ZnAl$_4$As$_4$Te (R3m) (same cell size and shape as ZnAl$_4$As$_4$Se) was studied in r2SCAN meta-GGA, where its single-crystal elastic constant C33 equals 155.7 GPa, its single-crystal elastic constant C44 equals 35.26 GPa, its Hill-averaged Poisson ratio equals 0.293, its polycrystalline longitudinal sound velocity equals 5.631 km/s, its shear sound speed (polycrystalline) equals 3.049 km/s and its Debye temperature from elastic constants equals 356.9 K.
Within HSE06 hybrid DFT, LaNiO$_6$Cl (P312) (remark: not the ground state) is found to have a net spin moment of 0.22 μB/atom.
Heusler MnNi2Sb (Fm-3m) was studied in DFT-LDA (remark: doubtful: it includes the strain energy of another functional's geometry), where its enthalpy of formation equals -0.01 eV/atom.
Cu$_3$SbS$_4$ (P$\bar{4}$3m) was studied in r2SCAN meta-GGA, where its density equals 4.720 g/cm³, its mean nearest-neighbour distance equals 2.307 Å, its a-axis lattice constant equals 5.372 Å and its average of the 4 shortest interatomic distances from the Sb site equals 2.456 Å. In experiments on Cu3SbS4 (famatinite, I-42m), the density is 4.58 g/cm³.